Simulation summary

AuAg2Cd [P-3m1, trigonal], lattice fixed to that of AuAg2In by PBEsol+SOC -> electronic DOS in a window of about ±0.2 eV centered on the Fermi energy 0.311 states/eV per atom, ⟨v_F⟩ 10.23 10⁵ m/s
hexagonal zinc monosulfide, -3% (11-20) biaxial strain by PBEsol -> perpendicular strain ε_⊥ along the (11-20) normal 2.988 %
NbTaRuC [P-6m2, hexagonal] by r2SCAN -> average volume per atom 13.8 Å3/atom
Li2ZrN2 [P-3m1], -1.6% biaxial strain in the (0001) plane by PBEsol -> isotropic aggregate V_P 8.334 km s⁻¹, isotropic aggregate V_S 5.231 km s⁻¹, Debye temperature from elastic wave velocities 802.9 K